* Li₁₃Mg₃ in Amm2: r2SCAN+rVV10 volume per atom 21 Å3/atom